First-principles data

We ran HSE06 on r²SCAN geometries on an O atom (neighbours Ga at 1.86 Å (which has 4 O), In at 2.04 Å (5 O), In at 2.12 Å (4 O); 2.6 Å from the defect) at an O vacancy holding one H (charge 0; as H on metal; the missing O was bonded to 2 In and 1 Ga; nearest metals Ga at 1.7 Å, In at 2.7 Å, Zn at 3.3 Å, Ga at 3.3 Å and In at 3.4 Å) in reduced-density amorphous InGaZnO4 (ρ = 4.75 g cm⁻³) (remark: not checked against measurements; a learned potential made the glass) and found that its A_iso(¹⁷O) is -52.6 MHz, its principal ¹⁷O HFCC (smallest in magnitude) is -42.7 MHz, its intermediate-magnitude principal value of the ¹⁷O hyperfine tensor is -42.9 MHz and its largest-magnitude principal component of the oxygen-17 hyperfine interaction is -72.1 MHz.